First-principles data

Crystal, Symmetry, System, Method, DOS near EF (about ±0.2 eV) [states/eV per atom]
Pd3In, Pm-3m, "(311) surface, 3.6 Å film", vdW-DF-C09, 0.852
ZrNbAlC, P-6m2, "(11-20) surface, 4.8 Å film", HSE06 hybrid DFT, 0.398